Q: What does r2SCAN+rVV10 with HSE06 band edges give for P63/mmc BN(0001) on Immm CsO(011)?
A: The hole barrier from BN into CsO is -3.85 eV and the electron barrier from CsO into BN is -1.56 eV.

Q: What does r2SCAN+rVV10 with HSE06 band edges give for the cubic Fe(110)/orthorhombic CsCuO(110) interface (remark: this method failed a lab check: a barrier's change between two metals on one substrate)?
A: The n-type Schottky barrier is 1.57 eV and the p-type Schottky barrier is 0.616 eV.

Q: What does HSE06+SOC give for GaSb/CdSe on GaSb(110) (remark: this method failed a lab check: barrier for electrons)?
A: The electron barrier from GaSb into CdSe is -0.679 eV.

Q: What does r2SCAN+rVV10 give for Fddd TiSi2(111) on Pnma LaRhO3(001) (remark: this method failed a lab check: work of separation)?
A: The interface separation energy is 2.68 J m-2.

Q: What does r2SCAN+rVV10 give for fcc Au(111) on a cubic Y2O3(110) substrate (remark: this method failed a lab check: work of separation)?
A: The interface separation energy is 0.905 J m-2.

Q: What does r2SCAN+rVV10 with HSE06 band edges give for trigonal MgO2H2(0001) deposited on mullite-type Bi2Al4O9(100)?
A: The hole barrier from MgO2H2 into Bi2Al4O9 is -1.50 eV and the electron barrier from Bi2Al4O9 into MgO2H2 is 1.18 eV.

Q: What does r2SCAN+rVV10 give for the ZrSiSe/ML BiOBr contact?
A: The rigid work of separation is 0.225 J m-2, the interface distance d is 3.42 Å, the WF of the contact is 4.91 eV and the sheet-induced vacuum level shift is -0.0277 eV.

Q: What does r2SCAN+rVV10 with HSE06 band edges give for cubic Ag2O(110) deposited on cubic Si(110)?
A: The hole barrier from Ag2O into Si is -0.579 eV and the electron barrier from Si into Ag2O is -0.664 eV.

Q: What does r²SCAN give for Ti3Ru on amorphous HfO2 (remark: a learned potential made the glass)?
A: The work function of the separated electrode is 3.52 eV and the unrelaxed work of adhesion is 3.78 J m-2.

Q: What does r2SCAN+rVV10 give for hexagonal Ti(0001) on a tetragonal HfO2(100) substrate, lattice match 4?
A: The minimum interfacial distance is 1.98 Å and the interface dipole Δ is 2.77 eV.

Task: estimate the r2SCAN+rVV10 with HSE06 band edges result for trigonal La2O2Se(0001) deposited on cubic Ge(111).
Answer: hole barrier from La2O2Se into Ge -2.06 eV and electron barrier from Ge into La2O2Se 0.527 eV

Task: estimate the HSE06+SOC result for the InAlP (56.25% In)/Al0.25Ga0.75As0.8125P0.1875 interface, pseudomorphic on GaAs(001).
Answer: electron barrier from In0.5625Al0.4375P into Al0.25Ga0.75As0.8125P0.1875 0.0633 eV, hole barrier from In0.5625Al0.4375P into Al0.25Ga0.75As0.8125P0.1875 -0.499 eV, computed Eg(In0.5625Al0.4375P) 2.20 eV and computed Eg(Al0.25Ga0.75As0.8125P0.1875) 1.77 eV